DFT (r2SCAN) predicts that Ta4Nb3Mo4 [C2/m] has a volume of 17.1 Å³ per atom.

r²SCAN shifted to the HSE06 gap predicts that CaSn(PO4)2 [C2/c] has an onset of direct absorption at 1 per μm of 6.30 eV, a calculated onset above band gap of 0.67 eV, an onset of direct absorption at 10 per μm of 6.99 eV, a direct absorption at 589 nm of 0.00 per μm and an efficiency of an ideal solar cell 0.5 μm thick by direct absorption of 0.0 %.

r²SCAN+rVV10 predicts that Ca2SnBi4 [I4/mmm] has a mean Bader charge (Ca) of 1.38 e, a mean Bader charge (Sn) of -0.25 e and a mean Bader charge (Bi) of -0.63 e.

hybrid DFT (HSE06) predicts that KBe2CrF8 [R-3] has a calculated least direct gap of 6.06 eV.

DFT (r2SCAN) gives CoRuP [P4/nmm] a magnetisation of 0.61 T and a spin polarisation at Fermi level of -42 %.

r²SCAN+U gives PbNi2F6 [P-31m] an electron mass (in the ab plane) of 7.1 m_e and an electron mass (along c) of 5.6 m_e.

DFT (r2SCAN) predicts that 119Sn Mössbauer spectroscopy of Sr2Au3Al4Sn [P-4m2] has an isomer shift against CaSnO3 or SnO2 (Sn) of 2.00 mm/s, a quadrupole splitting (Sn) of 1.37 mm/s, a field gradient Vzz (Sn) of -16.6 ×10²¹ V/m² and a field gradient's asymmetry (Sn) of 0.00.

DFT (r2SCAN) gives CsCo2S2 [I4/mmm] a magnetic moment of 0.00 μB per atom.

DFT (r2SCAN) predicts that YTi2Sn [Cmcm] has a mean Bader charge (Y) of 1.53 e and a mean Bader charge (Sn) of -2.16 e.

DFT (r2SCAN) gives Ta4AuGaC2 [P-6m2] a states at the Fermi level of 0.34 per eV per atom.

r²SCAN+rVV10 predicts that Ca5Ge2As2 [Cmce] has a field gradient Vzz (Ge) of 0.56 ×10²¹ V/m², a field gradient's asymmetry (Ge) of 0.37, a quadrupole coupling size (Ge) of 2.66 MHz, a highest NQR line (Ge) of 0.438 MHz, a field gradient Vzz (As) of 1.48 ×10²¹ V/m² and a field gradient's asymmetry (As) of 0.51.

DFT (r2SCAN) gives Sc12Co5Sn [Immm] an electrons per atom (filled shells, Sn 5p) of 3.6 and a band centre from the Fermi level (filled shells, Sn 5p) of -2.40 eV.

DFT (r2SCAN) gives Pd4Zn2InSn [P4/mmm] a shear modulus of 28.8 GPa, a Young's modulus of 81.0 GPa, a Poisson ratio of 0.41, a density of 10.4 g/cm³, a hydrostatic bulk modulus of 146 GPa and a universal anisotropy index of 4.3.

DFT (r2SCAN) gives LaWO4Br [C2/m] a hole mass (along c) of 0.44 m_e.

DFT (r2SCAN) gives SrRh3Zn2 [P6/mmm] a nearest neighbours (Rh–Zn) of 2.54 Å and a nearest neighbours (Sr–Zn) of 3.18 Å.

DFT (r2SCAN) predicts that LiUNbO6 [P21/c] has a mean Bader charge (Li) of 0.92 e, a mean Bader charge (U) of 3.06 e, a mean Bader charge (Nb) of 2.85 e and a mean Bader charge (O) of -1.14 e.